DFT results

| formula | space group | system | expt. | theory | result |
|---|---|---|---|---|---|
| Ag6Ti2HfMg3 | Cmmm | lattice parameters set to Mg3HfTi2Pd6 values | - | r2SCAN | electronic DOS in a window of about ±0.4 eV centered on the Fermi energy 0.561 states/eV per atom; spin polarization near the Fermi level 13.12 %; highest spin moment of any atom 0.996 Bohr magnetons |
| TlRhFeHf | F-43m | - | - | r2SCAN | elastic stiffness constant C44 101.1 GPa; ν_VRH 0.298; speed of sound (longitudinal, polycrystalline) 4.621 km s⁻¹; shear sound speed (polycrystalline) 2.477 km s⁻¹; Θ_D (elastic) 326.2 K |
| CuFeNiCo | Pmm2 | biaxially strained by +3% in the (001) plane | - | PBEsol | maximum first-shell bond length around copper 2.542 Å; out-of-plane strain normal to (001) -2.203 % |
| ordered RbTe0.5Se0.5S2 | P1 | -1.2% strain applied along the [001] axis | - | r2SCAN+D3(BJ)-ATM | CBM effective mass 0.87 m₀ |
| LaCaPTe | R3m | - | - | PBEsol | bulk elastic modulus 55 GPa |
| Sc4N2Te3 | Pnma | +1.5% strain applied along the [100] axis | - | r2SCAN | atomic volume 22.8 Å^3/atom |
| C10H12N4O5Se | P1 | - | - | rVV10 | softest optical mode frequency at q = 0 (negative if unstable) 64.91 cm⁻¹ |
| Sr4Ga2Ge2BiAs | Pm | lattice parameters set to Sr4Al2Ge2BiAs values | - | mBEEF | calculated band gap 0.00 eV |
| PtSnMoTe6 | Cm | - | - | LDA | electronic DOS in a window of about ±0.2 eV centered on the Fermi energy 0.694 states/eV per atom |
| Ta4V2MnFe | P4/mmm | - | - | SevenNet-0 (machine-learned potential) | Hill shear modulus 47.88 GPa; polycrystalline Young's modulus (Hill) 134.1 GPa; elastic stiffness constant C11 318.3 GPa; elastic stiffness constant C12 173.4 GPa; elastic stiffness constant C13 177.7 GPa; elastic stiffness constant C33 318.8 GPa |
| ε-Co | P4132 | biaxially strained by -1.2% in the (001) plane | unstrained Co (P63/mmc): band gap 0 eV (a metal, no gap) | HSE06 | calculated band gap 0.00 eV |
| Ga2BN3 | Imm2 | at 10 GPa | - | DD-RSH-CAM | calculated smallest direct gap 4.936 eV |